DFT results

With LAK on r2SCAN geometries, we obtain for an O atom (bonded to 1 Ga and 3 Zn; 3.22 Å from the defect) at an O vacancy holding one H (charge -1; as H on metal; the missing O was bonded to 2 In and 1 Ga; nearest metals Zn at 1.5 Å, In at 1.9 Å, Zn at 2.1 Å, Zn at 2.6 Å and Ga at 3.0 Å) in amorphous InGaZnO4 (cooled at 270 K/ps) (remark: such values missed their lab check; a learned potential made the glass; metals trap two of the electrons, and in HSE06 such forms are almost never as stable as charge +1; includes a lasting rearrangement of the glass) a quadrupole coupling C_Q of ¹⁷O of -2.18 MHz.